DFT results

formula, space group, system, theory, remark, total energy with respect to the R3̄m-ordered phase [meV per atom]
LiNiO2, P4/mmm, -, PET-OMat-S (machine-learned potential), -, 89.22
InAg, P2/m, -, DFT (PBEsol), doubtful, -8.383
B2 FeCo, Pm3̄m, -, r2SCAN+rVV10, doubtful: it includes the strain energy of another functional's geometry, -244.7
CoFeSi₄, Fd3̄m, -, revPBE, doubtful: it includes the strain energy of another functional's geometry, 0.376
SnGeTe₂, Imma, -, DFT (PBEsol), -, 13.04
L10 CoNi, P4/mmm, -, BLYP, doubtful: it includes the strain energy of another functional's geometry, -3.884
KBiS₂ (potassium bismuth sulfide), Cmmm, "P2/m ordering, 67% unlike pairs", MACE-MPA-0+D3(BJ) (machine-learned potential), -, 228.1
Zr₂CN, Imma, -, PET-MAD-S 1.6 (machine-learned potential), -, 8.695
PtPd, Fd-3m, -, EAM (force field), -, 0.935
PtAu, P4/mmm, -, PET-OMAD-S (machine-learned potential), -, 37.79
CrTiC₂, P4/mmm, -, DFT (PBEsol), doubtful: it includes the strain energy of another functional's geometry, 80.66
CoNiSi4, Fd-3m, -, SevenNet-0 (machine-learned potential), -, -0.138
CdPbTe₂, Fd3̄m, -, PET-MAD-S 1.6 (machine-learned potential), -, -0.105
Zr₂CO, Fd3̄m, -, RPBE, doubtful: it includes the strain energy of another functional's geometry, -3.511
LiGaO₂ (lithium gallium oxide), Fd3̄m, -, DFT (PBEsol), -, 1.608
AlMg, P4/mmm, -, MS2, doubtful, -17.45
Pb2SSe, Fd-3m, -, DFT (PBEsol), -, -0.012
Tl₂ClBr, P4/mmm, -, DFT (PBEsol), -, 6.697
HfWC2, Imma, -, PET-OMAD-S (machine-learned potential), -, 41.59
Nb₂CN, Imma, -, PET-OMat-S (machine-learned potential), -, 16.58
GaScN₂, P4/mmm, -, DFT (PBE), doubtful: it includes the strain energy of another functional's geometry, 48.44
MgCaS₂, Fd3̄m, -, DFT-LDA, doubtful: it includes the strain energy of another functional's geometry, 0.179
Ag₂ClBr, Imma, -, DFT (PBE), -, 1.038
RuW, Fd3̄m, -, MACE-MPA-0 (machine-learned potential), -, -5.136